Simulation summary

Within HSE, ScAuAg [P4/mmm] is found to have a calculated band gap of 0.00 eV.

Within LDA, Cd substituting for Sc (site 2 of 2) in Sc3ZrGa12 [P4/mmm] (1 in 6) (remark: doubtful) is found to have a density of states within about 0.4 eV of the Fermi energy of 0.374 states/eV per atom.

Within HSE, a (100) thin film of V6Mo (film thickness ~9 Å, {332}-oriented with respect to the parent cubic axes, Nb in place of the outermost V) is found to have a calculated band gap of 0.00 eV.

The (11-20) surface of Ru5Ni3 [P3m1] (5.3 Å film) was studied in GGA-PBEsol, where its density of states within about 0.2 eV of the Fermi energy equals 1.616 states/eV per atom, its degree of spin polarisation around EF equals -13.69 % and its max. atomic spin moment ms equals 0.489 μ_B.